Simulation summary

Task: estimate the transition-state theory on r2SCAN+rVV10 result for the reaction SiH3(NiPr2) → SiH3* + NiPr2* (SiH3(NiPr2) = (diisopropylamino)silane) at a full inhibitor layer of butanethiol (bound by BuSH → C4H9S* + ½ H2; 6.1 per nm²), less one molecule per cell, on W (110), bare (lateral cell area 1.48 nm², under 10 Pa of gas) (remark: not checked against measurements; from a constrained structure, not a true saddle; the final products' energy is unknown; the reference layer relaxed to a lower form; with estimated vibrations).
Answer: log10 of the site-normalized net reaction rate in s⁻¹ at 150 °C, with competing channels neglected -43.0, log10 of the site-normalized net reaction rate in s⁻¹ at 250 °C, with competing channels neglected -35.1 and log10 of the site-normalized net reaction rate in s⁻¹ at 350 °C, with competing channels neglected -29.7

Task: estimate the transition-state theory on r2SCAN+rVV10 result for tricarbonyl(trimethylenemethane)ruthenium adsorbed on a full inhibitor layer of (dimethylamino)trimethylsilane (bound by SiMe3(NMe2) + H* → SiC3H9* + C2H7N; 2.5 per nm²), less one molecule per cell, on α-cristobalite SiO2(101) with 4.9 Q³ silanols per nm² (supercell area of 1.63 nm²) (remark: not checked against measurements; with estimated vibrations).
Answer: Arrhenius E_a for molecular desorption at 250 °C 0.64 eV, log10 of the prefactor of molecular desorption in s⁻¹ at 250 °C 17.6, lg(k_des/s⁻¹), molecular desorption, T = 150 °C 9.9, lg(k_des/s⁻¹), molecular desorption, T = 250 °C 11.4 and lg(k_des/s⁻¹), molecular desorption, T = 350 °C 12.3